| Compound | System | Method | Remark | Total spin population on the As atoms [electrons] | Total spin population on the Ga atoms [electrons] |
|---|---|---|---|---|---|
| zinc-blende GaAs | Ga vacancy, charge -2, spin 1/2, about C3v symmetry | PBEsol on HSE06 geometries | sensitive to the k-mesh | 0.83 | 0.17 |